Simulation summary

α-aluminum(III) oxide, substitutional Fe impurity at the Al site (Fe_{Al}), charge 0, spin 5/2, about C3 symmetry, nucleus: Al with 6 O at 1.85 to 1.97 Å, 3.56 Å from the atom with the most spin, mean of 3 alike
functional: PBEsol on HSE06 geometries
remark: the isotropic part lacks core polarization
isotropic ²⁷Al HFCC: 1.32 MHz
²⁷Al dipolar hyperfine coupling b (A_∥ = a_iso + 2b): 0.50 MHz

aluminium nitride, vacancy–C complex (V_{N}–C_{N}), charge +1, spin 1/2, about Cs symmetry, nucleus: Al with 3 N at 1.83 to 1.85 Å, with the most spin, mean of 2 alike
functional: DD-PBE0 on HSE06 geometries
remark: the isotropic part lacks core polarization
isotropic ²⁷Al HFCC: 53.5 MHz
²⁷Al dipolar hyperfine coupling b (A_∥ = a_iso + 2b): 12.3 MHz